Calculated properties

Within HSE06 on r2SCAN+rVV10 geometries, an anatase cell of 16 TiO2 units with 1 of its titanium atoms replaced by carbon (at equilibrium lattice parameters) (remark: the same calculation in r2SCAN+rVV10 missed its lab check; these methods wrongly put other TiO2 phases below rutile) is found to have a ΔE vs. rutile of -58.9 meV per formula unit.